With r2SCAN meta-GGA, we obtain for diffusion of the pair of substitutional Pt and a vacancy on Ni sites along the Σ3 (111)[1-10] symmetric tilt grain boundary in CsCl-type NiAl (remark: not checked against measurements) a segregation energy relative to the same defect in bulk NiAl (negative = favourable) of -0.46 eV.

Calculations on diffusion of the interstitial O along the coincidence interface of NiAl(110) with Ta-terminated WC-type TaN(0001) (matched at 13:20 surface cells, rotated by 16.1°, TaN strained by 1.5% and -0.6%) with r2SCAN meta-GGA (remark: this method missed its lab check; an idealized interface) yield a segregation energy relative to the same defect in bulk NiAl (negative = favourable) of -2.54 eV.